Computed values

At the HSE06 hybrid DFT level, MoWRh4 (P-1) (remark: doubtful: it includes the strain energy of another functional's geometry) shows an energy of mixing from MoRh2 and WRh2 in the Cmcm structure of -0.977 meV/atom.